{"compound": "orthorhombic Gd-Mg-Co compound GdMg2Co", "space_group": "Cmcm", "method": "DFT (r2SCAN)", "formation energy from the elements [eV atom⁻¹]": 0.0}
{"compound": "triclinic lithium gallium fluoride Li4GaF7", "space_group": "P-1", "method": "r²SCAN+rVV10", "formation energy from the elements [eV atom⁻¹]": -3.1}
{"compound": "tetragonal Zr-Co-Cu compound Zr4CoCu3", "space_group": "P4/mmm", "method": "DFT (r2SCAN)", "formation energy from the elements [eV atom⁻¹]": -0.2}
{"compound": "orthorhombic Ca-Cu-Sn compound CaCuSn3", "space_group": "Cmmm", "method": "r²SCAN+rVV10", "formation energy from the elements [eV atom⁻¹]": -0.3}
{"compound": "orthorhombic Na-Au-Ga compound Na2Au3Ga5", "space_group": "Cmc21", "method": "DFT (r2SCAN)", "formation energy from the elements [eV atom⁻¹]": -0.3}
{"compound": "orthorhombic strontium tin oxide SrSn2O3", "space_group": "Pnma", "method": "DFT (r2SCAN)", "formation energy from the elements [eV atom⁻¹]": -1.9}
{"compound": "hexagonal scandium hafnium nitride ScHf3N2", "space_group": "P63/mmc", "method": "DFT (r2SCAN)", "formation energy from the elements [eV atom⁻¹]": -1.3}
{"compound": "cubic Zr-Ir-Zn compound Zr2IrZn", "space_group": "Fm-3m", "method": "DFT (r2SCAN)", "formation energy from the elements [eV atom⁻¹]": -0.6}
{"compound": "orthorhombic strontium vanadium oxide SrV3O9", "space_group": "C2221", "method": "DFT (r2SCAN)", "formation energy from the elements [eV atom⁻¹]": -2.5}
{"compound": "rhombohedral CsHf2Sb3O12", "space_group": "R-3c", "method": "DFT (r2SCAN)", "formation energy from the elements [eV atom⁻¹]": -2.2}
{"compound": "Sc5Se6", "space_group": "C2/m", "method": "r²SCAN+rVV10", "formation energy from the elements [eV atom⁻¹]": -2.0}
{"compound": "trigonal cerium chromium fluoride CeCrF6", "space_group": "P312", "method": "r²SCAN+U", "formation energy from the elements [eV atom⁻¹]": -3.7}
{"compound": "monoclinic thorium iridium silicide Th2Ir2Si", "space_group": "C2/c", "method": "DFT (r2SCAN)", "formation energy from the elements [eV atom⁻¹]": -1.0}
{"compound": "LiSn2P3O10", "space_group": "P21/c", "method": "hybrid DFT (HSE06)", "formation energy from the elements [eV atom⁻¹]": -2.1}
{"compound": "monoclinic Y-Rh-Ga compound Y2RhGa3", "space_group": "Cm", "method": "r²SCAN+rVV10", "formation energy from the elements [eV atom⁻¹]": -0.8}
{"compound": "rhombohedral lutetium bismuth iridium oxide Lu16Bi15IrO48", "space_group": "R3", "method": "DFT (r2SCAN)", "formation energy from the elements [eV atom⁻¹]": -2.5}